[HISS] V_O in a-InGaZnO4 (cooling rate 270 K/ps), sample-averaged (remark: a learned potential made the glass; not checked against measurements): effective long-range hopping barrier with the deepest site as energy zero, charge +2 = 1.55 eV